Simulation summary

formula & symmetry & case & functional & remark & ionization energy [eV] \\
\hline
ScBiO$_3$ (001) & P2$_1$/c & 3.8 Å thick layer & HISS & - & 7.15 \\
PbSn$_4$S$_5$ (100) & I4 & 4.6 Å thick layer & DFT-HSE06 & - & 4.89 \\
ordered ZnSe$_{0.2}$Te$_{0.8}$ (010) & Cm & 4.2 Å thick layer & DFT-r2SCAN & - & 5.69 \\
AsP3 & - & Te substituting for As in a sheet, 1 in 12 & HSE12s & doubtful & 5.53 \\
ordered Si$_{0.5}$Ge$_{0.5}$ (010) & Cm & d$_{slab}$ = 5.9 Å, hydrogen termination & HSE06@PBE & - & 5.07 \\
InSbS & C2/m & sheet, 4L & mTASK & - & 5.17 \\
stannite Cu2HgSiTe4 & I-42m & (100) surface, 9.1 Å film & HSE12 & - & 5.30 \\
PbSnSe$_2$ (101) & P4/nmm & 8.0 Å thick layer & HSE03 & - & 4.55 \\